Al2SiTe in I-42d, +1.5% shear strain between [001] and [100] | PBEsol | softest optical mode frequency at q = 0 (negative if unstable): 69.29 cm⁻¹
NbTeS4 in C2/m | r²SCAN+D3(BJ) | volume: 22 Å^3/atom
Hf₂Nb₃Pt in R3̄m | r2SCAN | softest optical mode frequency at q = 0 (negative if unstable): 87.89 cm⁻¹
Nb2Ni3RhAl6 in I4mm | PET-MAD-S 1.6 (machine-learned potential) | volume: 14 Å^3/atom
BaHgAsH in P4/nmm | HSE03 (remark: doubtful: it relaxed to a cell whose proportions differ from the given one's by over 8%) | calculated band-gap energy: 0.0 eV
ZrNi2Cu3 in P6/mmm | r2SCAN | softest optical mode frequency at q = 0 (negative if unstable): 55.19 cm⁻¹
Cd₃Zn₂Te₅ in I4̄m2 | r2SCAN (remark: without LO-TO splitting) | highest optical phonon frequency at Γ: 183 cm⁻¹
SrMgO₂ in P4/nmm | SevenNet-l3i5 (machine-learned potential) (remark: without LO-TO splitting) | highest optical phonon frequency at Γ: 594 cm⁻¹